DFT results

compound	case	method	normal translational energy of SiF at t = 103.2 fs [eV]	normal translational energy of SiF at t = 126.07 fs [eV]	normal translational energy of SiF at t = 155.49 fs [eV]
Si(100)-(2×1), with one Cl on each dimer atom, then modified (Cl replaced by F: 5.1 per nm²)	recoil ejection of SiF from the surface, kick along the outward normal to the group SiF as a whole, which has 3 Si-Si bonds to the surface and whose Si lies 1.93 Å below the highest atom, 1.18 nm² cell at 0 K, one trajectory after a recoil of 8.482 eV	r²SCAN molecular dynamics	1.10	0.86	0.71